{"compound": "FeSnPb", "space_group": "Ima2", "method": "mBEEF", "remark": "doubtful: it includes the strain energy of another functional's geometry", "formation energy [eV per atom]": 0.1}
{"compound": "CrW (110) surface", "space_group": "Pm-3m, cubic", "system": "8.5 Å film", "method": "HSE", "density of states within about 0.2 eV of the Fermi level [states/eV per atom]": 0.587}
{"compound": "Bi2NiTi4 (101) surface", "space_group": "I4/mcm, tetragonal", "system": "10.8 Å film", "method": "PET-OMat-S (machine-learned potential)", "surface energy [J/m²]": 1.4}
{"compound": "GaMg2O6Pt", "space_group": "R3, rhombohedral", "system": "neutral magnesium vacancy defect (site 1 of 2), 40-atom cell", "method": "HSE", "remark": "doubtful: the average over energy may be far from the value at the Fermi level itself, and can even change the other way", "density of states within about 0.4 eV of the Fermi level [states/eV per atom]": 0.249}